First-principles data

PET-OMat-S (machine-learned potential) gives PbSi5 [P-1] an atomic volume of 23.2 Å^3/atom.

MACE-MPA-0+D3(BJ) (machine-learned potential) gives CuBiTeCl2 [Cmcm] an atomic volume of 24.9 Å^3/atom.